{"compound": "tetragonal Ru2Rh3CoAl6", "space_group": "I4/mmm, no. 139", "system": "neutral Rh monovacancy (14-fold site), 24-atom cell", "method": "hybrid DFT (HSE06)", "D(E) averaged from about 0.4 eV below to about 0.4 eV above EF [states/eV per atom]": 0.167}
{"compound": "trigonal Nb4Mo5", "space_group": "P-3m1, no. 164", "system": "neutral Mo monovacancy (next to 1 Mo and 7 Nb), 36-atom cell", "method": "DFT (r2SCAN)", "D(E) averaged from about 0.4 eV below to about 0.4 eV above EF [states/eV per atom]": 0.610}
{"compound": "LaMnOTe2", "space_group": "C2/m", "system": "I substituting for Te (3-fold site), 1 in 12", "method": "DFT (r2SCAN)", "remark": "not the ground state", "D(E) averaged from about 0.4 eV below to about 0.4 eV above EF [states/eV per atom]": 0.213, "total spin magnetic moment of the cell [μ_B]": 25.67, "largest local spin magnetic moment μ_spin [μ_B]": 4.180}
{"compound": "HfTa2SnSe8", "space_group": "P2/m", "method": "HSE06+D3(BJ)", "D(E) averaged from about 0.4 eV below to about 0.4 eV above EF [states/eV per atom]": 0.165}
{"compound": "cubic HfFe5", "space_group": "F-43m, no. 216", "system": "Zr substituting for Hf, 1 in 4", "method": "hybrid DFT (HSE06)", "D(E) averaged from about 0.4 eV below to about 0.4 eV above EF [states/eV per atom]": 0.233, "spin polarization near EF [%]": 25.42, "total spin magnetic moment of the cell [μ_B]": 48.58, "largest local spin magnetic moment μ_spin [μ_B]": 3.134}
{"compound": "monoclinic Zr6C3O2", "space_group": "C2/m, no. 12", "system": "neutral O monovacancy, 33-atom cell", "method": "DFT (LDA)", "D(E) averaged from about 0.4 eV below to about 0.4 eV above EF [states/eV per atom]": 0.336}
{"compound": "monoclinic Ga3BN2As2", "space_group": "Cm, no. 8", "system": "neutral Ga monovacancy (site 3 of 3), 32-atom cell", "method": "DFT-PBEsol", "D(E) averaged from about 0.4 eV below to about 0.4 eV above EF [states/eV per atom]": 0.120}
{"compound": "Fe3Co2Ni5", "space_group": "P3m1", "system": "Cu substituting for Ni (site 5 of 5), 20% Cu", "method": "MS-B86bl", "D(E) averaged from about 0.4 eV below to about 0.4 eV above EF [states/eV per atom]": 0.944, "spin polarization near EF [%]": -60.91, "total spin magnetic moment of the cell [μ_B]": 13.96, "largest local spin magnetic moment μ_spin [μ_B]": 2.626}
{"compound": "tetragonal Zr2AgS4", "space_group": "I41/amd, no. 141", "method": "DFT (r2SCAN)", "D(E) averaged from about 0.4 eV below to about 0.4 eV above EF [states/eV per atom]": 0.392}
{"compound": "monoclinic Hf3Ni2Si4", "space_group": "C2/m, no. 12", "method": "DFT (LDA)", "D(E) averaged from about 0.4 eV below to about 0.4 eV above EF [states/eV per atom]": 0.372}
{"compound": "Fe3Al", "space_group": "P4/mmm", "system": "Mo substituting for Fe (next to 4 Al and 10 Fe), 1 in 24", "method": "DFT (r2SCAN)", "remark": "doubtful: it relaxed to a cell whose proportions differ from the given one's by over 8%", "D(E) averaged from about 0.4 eV below to about 0.4 eV above EF [states/eV per atom]": 0.555, "spin polarization near EF [%]": -28.74, "total spin magnetic moment of the cell [μ_B]": 57.26, "largest local spin magnetic moment μ_spin [μ_B]": 2.797}
{"compound": "IrPt3", "space_group": "Pm-3m", "system": "neutral H interstitial, 32-atom cell", "method": "hybrid DFT (HSE06)", "D(E) averaged from about 0.4 eV below to about 0.4 eV above EF [states/eV per atom]": 0.987}
{"compound": "CaAgZnSi2", "space_group": "I-4m2", "system": "neutral Si-on-Zn antisite, 25-atom cell", "method": "r²SCAN-L", "D(E) averaged from about 0.4 eV below to about 0.4 eV above EF [states/eV per atom]": 0.212}
{"compound": "tetragonal HgInCl", "space_group": "I4/mmm, no. 139", "system": "Cd substituting for In, 1 in 10", "method": "r²SCAN+SOC", "D(E) averaged from about 0.4 eV below to about 0.4 eV above EF [states/eV per atom]": 0.124}
{"compound": "tetragonal ZrV4IrGa2", "space_group": "I4/mmm, no. 139", "method": "DFT-PBEsol", "D(E) averaged from about 0.4 eV below to about 0.4 eV above EF [states/eV per atom]": 1.106, "mixing enthalpy with respect to I4/mmm Zr5IrGa2 and I4/mmm V5IrGa2 [meV per atom]": 85.68}
{"compound": "LaPdAuIn", "space_group": "R3m", "system": "Li substituting for Au, 1 in 8", "method": "DFT-PBEsol", "D(E) averaged from about 0.4 eV below to about 0.4 eV above EF [states/eV per atom]": 0.585}
{"compound": "orthorhombic Ca2Zn3InGa4", "space_group": "C222, no. 21", "system": "Zr substituting for Ca, 1 in 6", "method": "DFT-PBEsol", "D(E) averaged from about 0.4 eV below to about 0.4 eV above EF [states/eV per atom]": 0.278}
{"compound": "trigonal Zr3TiSeTe7", "space_group": "P3m1, no. 156", "system": "neutral Zr monovacancy (site 3 of 3), 36-atom cell", "method": "r²SCAN+SOC", "D(E) averaged from about 0.4 eV below to about 0.4 eV above EF [states/eV per atom]": 0.432}
{"compound": "CaC2-type yttrium dicarbide", "system": "Ge substituting for C, 1 in 16", "method": "DFT (r2SCAN)", "D(E) averaged from about 0.4 eV below to about 0.4 eV above EF [states/eV per atom]": 0.258}
{"compound": "Co3Ga3Ge", "space_group": "R-3m", "system": "neutral Ga-on-Co antisite, 28-atom cell", "method": "DFT-PBEsol", "D(E) averaged from about 0.4 eV below to about 0.4 eV above EF [states/eV per atom]": 0.616, "spin polarization near EF [%]": -4.40, "total spin magnetic moment of the cell [μ_B]": 2.02, "largest local spin magnetic moment μ_spin [μ_B]": 0.302}
{"compound": "ScAu2Al", "space_group": "Fm-3m", "system": "neutral Au vacancy, 32-atom cell", "method": "mBEEF", "D(E) averaged from about 0.4 eV below to about 0.4 eV above EF [states/eV per atom]": 0.426}
{"compound": "rhombohedral TaW4S9Te", "space_group": "R3m, no. 160", "system": "neutral Te-on-W antisite (site 1 of 4), 45-atom cell", "method": "optB88-vdW", "D(E) averaged from about 0.4 eV below to about 0.4 eV above EF [states/eV per atom]": 0.214}
{"compound": "trigonal La3Bi2S", "space_group": "P-3m1, no. 164", "system": "P substituting for S, 1 in 4", "method": "SOGGA", "D(E) averaged from about 0.4 eV below to about 0.4 eV above EF [states/eV per atom]": 0.351}
{"compound": "Sc4CoCu3", "space_group": "P4/mmm", "system": "Zn substituting for Cu (site 1 of 2), 1 in 12", "method": "r²SCAN+rVV10", "D(E) averaged from about 0.4 eV below to about 0.4 eV above EF [states/eV per atom]": 0.644, "spin polarization near EF [%]": 2.74, "largest local spin magnetic moment μ_spin [μ_B]": 1.295}
{"compound": "Sc6CuTe2", "space_group": "P-62m", "method": "DFT (r2SCAN)", "D(E) averaged from about 0.4 eV below to about 0.4 eV above EF [states/eV per atom]": 1.008, "isotropic shear modulus μ (Hill approximation) [GPa]": 47.59, "VRH Young's modulus [GPa]": 118.2, "single-crystal elastic constant C11 [GPa]": 138.4, "single-crystal elastic constant C12 [GPa]": 55.57, "single-crystal elastic constant C13 [GPa]": 46.02}
{"compound": "Zr2Ti3Ni2", "space_group": "C2/m", "method": "DFT (r2SCAN)", "D(E) averaged from about 0.4 eV below to about 0.4 eV above EF [states/eV per atom]": 1.044}
{"compound": "hexagonal ThHg3", "space_group": "P63/mmc, no. 194", "method": "r²SCAN+SOC", "D(E) averaged from about 0.4 eV below to about 0.4 eV above EF [states/eV per atom]": 0.559}
{"compound": "tetragonal SrAuCuSi2", "space_group": "I-4m2, no. 119", "method": "DFT-PBEsol", "D(E) averaged from about 0.4 eV below to about 0.4 eV above EF [states/eV per atom]": 0.318}
{"compound": "2H-tantalum diselenide", "method": "rev-vdW-DF2", "D(E) averaged from about 0.4 eV below to about 0.4 eV above EF [states/eV per atom]": 0.665}
{"compound": "MnRuNiAl", "space_group": "F-43m", "system": "Fe substituting for Ru, 1 in 8", "method": "DFT-PBEsol", "D(E) averaged from about 0.4 eV below to about 0.4 eV above EF [states/eV per atom]": 0.709, "spin polarization near EF [%]": 56.47, "total spin magnetic moment of the cell [μ_B]": 31.8, "largest local spin magnetic moment μ_spin [μ_B]": 2.991}
{"compound": "orthorhombic Ti3Cu4Al", "space_group": "Pmm2, no. 25", "system": "Zn substituting for Al, 1 in 4", "method": "r²SCAN+SOC", "D(E) averaged from about 0.4 eV below to about 0.4 eV above EF [states/eV per atom]": 0.666}
{"compound": "rhombohedral Ta8CrCo15", "space_group": "R-3m, no. 166", "method": "DFT (r2SCAN)", "D(E) averaged from about 0.4 eV below to about 0.4 eV above EF [states/eV per atom]": 1.098, "spin polarization near EF [%]": -3.92}